First-principles data

## CuO2Sn (P4mm, No. 99), 2D form, 1 layer
DFT-LDA results
remark: doubtful
cleaving energy: 0.43 J/m2

## AlCV2 MAX phase (P63/mmc, No. 194), neutral Al vacancy (Vac_{Al}), 32-atom cell
r2SCAN meta-GGA results
density of states within about 0.4 eV of the Fermi energy: 0.607 states/eV per atom

## Al2SbAs (P3m1)
DFT (PBEsol) results
length of lattice vector a: 4.176 Å
lattice parameter c: 6.889 Å
density: 4.000 g/cm3
mean NN distance: 2.520 Å
mean nearest-neighbour (NN) distance of antimony for a coordination number of 4: 2.627 Å

## CoGeNiSi (010) surface (Pmn21, No. 31), 10.5 Å film
DFT (PBEsol) results
E_surf: 2.39 J/m2

## α-LiAlO2 (R-3m), (11-20) surface, 5.6 Å film
HSE06@PBE results
computed smallest direct gap: 5.136 eV

## As2BaNi2 (001) surface (C2/m, No. 12), 11.7 Å film
r2SCAN meta-GGA results
work function: 4.22 eV

## Mo2NbSe8W (P3m1, No. 156)
DFT-LDA results
remark: doubtful: it includes the strain energy of another functional's geometry
E_form: -0.73 eV atom⁻¹

## AlAs2Ga (P3m1, No. 156), neutral As vacancy (VAs) (site 2 of 6), 48-atom cell
DFT (PBE) results
remark: doubtful: the moment doesn't fit the electron count, so bands are partly filled on this k-mesh
total spin moment per cell: 0.765 μ_B
maximum spin magnetic moment on a single atom: 0.048 μ_B

## Al4NbTi (010) surface (Amm2, No. 38), 7.8 Å film
DFT (PBE) results
work function: 4.25 eV

## sodalite-type Al6Ca4O13, O-site F (FO) (4-fold site), 1 in 26
vdW-DF results
remark: doubtful
total spin moment per cell: 0.407 μ_B
maximum spin magnetic moment on a single atom: 0.074 μ_B

## zincblende AsGa (110) surface, 18.1 Å film
HSE06@PBE results
CBM depth below vacuum: 3.80 eV
measured: electron affinity = 4.07 eV (single crystal, (110) face, photoelectric threshold minus gap)

## Al6As2P3Sb (C2, No. 5), neutral P vacancy (VP) (site 2 of 2), 36-atom cell, from the pure elements
DFT (PBEsol) results
E_form: 3.69 eV

## rutile-type O2Zr, Zr-site Hf (HfZr), 1 in 8
r2SCAN meta-GGA results
remark: doubtful
ΔE_sub: -0.22 eV

## NiPtSi2 (010) surface (Pmc21, No. 26), 5.9 Å film
MACE-MPA-0 (machine-learned potential) results
E_surf: 1.77 J/m2

## AlGa3Sb4 (010) surface (Cm, No. 8), 6.5 Å film
DFT (PBEsol) results
E_surf: 0.60 J/m2

## B2 AlCo (Pm-3m, No. 221)
r2SCAN meta-GGA results
density of states within about 0.2 eV of the Fermi energy: 0.329 states/eV per atom
mean Fermi velocity ⟨vF⟩: 3.418 10⁵ m/s

## MoSi4W (100) surface (C2/m, No. 12), 12.1 Å film
DFT (PBE) results
density of states within about 0.2 eV of the Fermi energy: 0.443 states/eV per atom

## molybdenite (MoS2) (P63/mmc, No. 194)
DFT-LDA results
computed width of the largest electronic gap close to EF: 0.711 eV
computed E_LUMO − E_HOMO: 0.711 eV

## Lu2NbO8Ta (P2, No. 3)
r2SCAN meta-GGA results
remark: doubtful: it includes the strain energy of another functional's geometry
E_form: -3.51 eV atom⁻¹

## NbWS4 (Cm), sheet, 2 layers
DFT-LDA results
work function: 6.18 eV

## zincblende AlAs (110) surface, 8.1 Å film
DFT-LDA results
computed electronic band gap: 1.06 eV
measured: bulk AlAs (cubic, F-43m): band gap = 2.16 eV (indirect)

## InNi4Sb (P-6m2, No. 187)
DFT-LDA results
E_form: -0.12 eV atom⁻¹

## AlInO3 (R3c, No. 161)
r2SCAN meta-GGA results
remark: doubtful: it includes the strain energy of another functional's geometry
E_form: -2.49 eV atom⁻¹

## TaNbC2 (R-3m), (11-20) surface, 4.7 Å film
r2SCAN meta-GGA results
E_surf: 3.50 J/m2

## ZrPtSe3Te (Cm), sheet, 1 layer
PBE+D3(BJ) results
mean NN distance: 2.586 Å
thickness between the outermost atoms: 3.538 Å
length of lattice vector a: 3.734 Å
lattice constant b: 6.202 Å

## SnSSe (P3m1), P substituting for S (site 2 of 2), 1 in 8
PBE+D3(BJ) results
length of lattice vector a: 3.778 Å
lattice parameter c: 11.35 Å
average nearest-neighbor distance at the 3-coordinate dopant site: 2.618 Å
relative change in mean atomic volume: -2.575 %

## As4PdPt (P21/c, No. 14)
WC results
remark: doubtful: it includes the strain energy of another functional's geometry
energy of mixing ΔE_mix (reference states: PtAs2 and PdAs2, both in space group Pa-3): 0.825 meV per atom

## B1 BaS (110) surface, 6.7 Å film
DFT (PBEsol) results
CBM depth below vacuum: 2.37 eV
measured: BaS (cubic, Fm-3m): electron affinity = 0.84 eV (800 K)

## MgO2Zn (P3m1, No. 156)
r2SCAN meta-GGA results
volume per atom: 11.8 Å^3/atom

## L12 CuPt3 (Pm-3m)
DFT-LDA results
volume per atom: 13.8 Å^3/atom

## C4GeSi3, 2D form
DFT (PBE) results
CBM depth below vacuum: 2.60 eV

## IrO4Ru (P-421m, No. 113), Ru-site Al (AlRu), 1 in 4
BLYP results
ΔE_sub: -4.44 eV